DFT results

We ran transition-state theory on optB88-vdW//r2SCAN+rVV10 on the reaction O-H* + GaCl3 → O-GaCl2* + HCl on amorphous SiO2 with 4.1×10¹⁴ OH/cm² (in-plane cell area 1.45 nm², pressure of the gas 10 Pa) (remark: r2SCAN+rVV10 missed its lab check on sticking probabilities; one patch of a glass that a learned potential made; the adsorbed and transition states count from slightly different forms of the surface; the reference surface relaxed to a lower form; the slab has a lower form) and found that its base-10 logarithm of the per-site net rate in s⁻¹ at 150 °C, assuming no competing reactions is 3.2, its base-10 logarithm of the per-site net rate in s⁻¹ at 250 °C, assuming no competing reactions is 3.6, its base-10 logarithm of the per-site net rate in s⁻¹ at 350 °C, assuming no competing reactions is 3.0 and its base-10 logarithm of the per-site net rate in s⁻¹ at 450 °C, assuming no competing reactions is 2.5.